DFT results

Task: estimate the DFT-r2SCAN result for HfTi3CN3 (space group Pm-3m).
Answer: nearest-neighbour Hf–N distance 2.17 Å and nearest-neighbour Ti–C distance 2.17 Å

Q: What does DFT-r2SCAN give for Ca6N3HI2 (space group P-3m1)?
A: The nearest-neighbour Ca–N distance is 2.47 Å, the nearest-neighbour Ca–H distance is 2.70 Å and the nearest-neighbour Ca–I distance is 3.27 Å.

Q: What does DFT-r2SCAN give for BaPoTeO6 (space group P312)?
A: The nearest-neighbour Te–O distance is 1.94 Å, the nearest-neighbour Po–O distance is 2.25 Å and the nearest-neighbour Ba–O distance is 2.73 Å.

Task: estimate the r2SCAN+rVV10 result for RbNa3Be4Cl12 (space group R32).
Answer: nearest-neighbour Be–Cl distance 1.92 Å, nearest-neighbour Na–Cl distance 2.71 Å and nearest-neighbour Rb–Cl distance 3.28 Å

Task: estimate the DFT-r2SCAN result for Ba5Nb3O3F20 (space group P63/m).
Answer: nearest-neighbour Nb–O distance 1.75 Å, nearest-neighbour spacing d(F–F) 1.96 Å, nearest-neighbour Nb–F distance 1.99 Å and nearest-neighbour Ba–F distance 2.61 Å

Q: What does r2SCAN+rVV10 give for MnHfTe4 (space group P2/m)?
A: The nearest-neighbour Mn–Te distance is 2.74 Å and the nearest-neighbour Hf–Te distance is 2.84 Å.

Task: estimate the DFT-r2SCAN result for Sr8IrGa2 (space group C2/m).
Answer: nearest-neighbour Sr–Ir distance 3.10 Å and nearest-neighbour Sr–Ga distance 3.26 Å

Q: What does DFT-r2SCAN give for Y3Fe7B2 (space group P63/mmc)?
A: The nearest-neighbour Fe–B distance is 2.12 Å, the nearest-neighbour spacing d(Fe–Fe) is 2.56 Å, the nearest-neighbour Y–B distance is 2.98 Å and the nearest-neighbour Y–Fe distance is 3.00 Å.

Task: estimate the r2SCAN+rVV10 result for Cs2ZrSb2 (space group Ibam).
Answer: nearest-neighbour Zr–Sb distance 2.82 Å and nearest-neighbour Cs–Sb distance 3.86 Å

Q: What does DFT-r2SCAN give for HfNb2AlC2 (space group P63/mmc)?
A: The nearest-neighbour Nb–C distance is 2.18 Å, the nearest-neighbour Hf–C distance is 2.30 Å and the nearest-neighbour Nb–Al distance is 2.87 Å.

Q: What does DFT-r2SCAN give for V2Ru5Ir (space group Cm)?
A: The nearest-neighbour V–Ru distance is 2.59 Å and the nearest-neighbour V–Ir distance is 2.63 Å.

Q: What does r2SCAN+U give for TiAsO4 (space group Cm)?
A: The nearest-neighbour As–O distance is 1.66 Å and the nearest-neighbour Ti–O distance is 1.78 Å.

Task: estimate the DFT-r2SCAN result for Ba7Sr6 (space group Cm).
Answer: nearest-neighbour spacing d(Ba–Ba) 3.99 Å, nearest-neighbour spacing d(Sr–Sr) 4.01 Å and nearest-neighbour Ba–Sr distance 4.25 Å

Task: estimate the r2SCAN+rVV10 result for C8H8Cd2N16 (space group P21/c).
Answer: nearest-neighbour N–H distance 1.01 Å, nearest-neighbour C–H distance 1.08 Å, nearest-neighbour spacing d(N–N) 1.27 Å, nearest-neighbour C–N distance 1.32 Å and nearest-neighbour Cd–N distance 2.30 Å

Q: What does DFT-r2SCAN give for Sc2Fe5ZnB2 (space group P4/mbm)?
A: The nearest-neighbour Fe–B distance is 2.14 Å, the nearest-neighbour Sc–B distance is 2.51 Å and the nearest-neighbour Fe–Zn distance is 2.58 Å.

Task: estimate the DFT-r2SCAN result for ScFeRu4Ga2 (space group P4/mmm).
Answer: nearest-neighbour Fe–Ru distance 2.57 Å, nearest-neighbour Ru–Ga distance 2.57 Å and nearest-neighbour Sc–Ru distance 2.69 Å

Task: estimate the DFT-r2SCAN result for Y2PdAs2 (space group P63mc).
Answer: nearest-neighbour Pd–As distance 2.48 Å and nearest-neighbour Y–As distance 2.92 Å

Q: What does DFT-r2SCAN give for CrNi7As2Te2 (space group I4/mmm)?
A: The nearest-neighbour Ni–As distance is 2.31 Å, the nearest-neighbour Cr–Ni distance is 2.51 Å, the nearest-neighbour spacing d(Ni–Ni) is 2.51 Å and the nearest-neighbour Ni–Te distance is 2.57 Å.

Task: estimate the DFT-r2SCAN result for CaY4Pd15 (space group P4/mmm).
Answer: nearest-neighbour Y–Pd distance 2.87 Å, nearest-neighbour spacing d(Pd–Pd) 2.88 Å and nearest-neighbour Ca–Pd distance 2.90 Å

Q: What does r2SCAN+U give for Rb2ZnCoF6 (space group Fm-3m)?
A: The nearest-neighbour Zn–F distance is 2.05 Å, the nearest-neighbour Co–F distance is 2.07 Å and the nearest-neighbour Rb–F distance is 2.91 Å.

Q: What does r2SCAN+rVV10 give for C9H17NO6 (space group P21)?
A: The nearest-neighbour H–O distance is 0.97 Å, the nearest-neighbour H–N distance is 1.03 Å, the nearest-neighbour C–H distance is 1.09 Å and the nearest-neighbour C–O distance is 1.22 Å.

Task: estimate the DFT-r2SCAN result for Ba2AgZn5 (space group Cmcm).
Answer: nearest-neighbour spacing d(Zn–Zn) 2.55 Å, nearest-neighbour Ag–Zn distance 2.75 Å and nearest-neighbour Ba–Zn distance 3.36 Å

Q: What does DFT-r2SCAN give for YZr4Rh5 (space group P4/mmm)?
A: The nearest-neighbour Zr–Rh distance is 2.75 Å and the nearest-neighbour Y–Rh distance is 3.09 Å.

Task: estimate the DFT-r2SCAN result for Ba4Ag (space group I4/m).
Answer: nearest-neighbour Ba–Ag distance 3.56 Å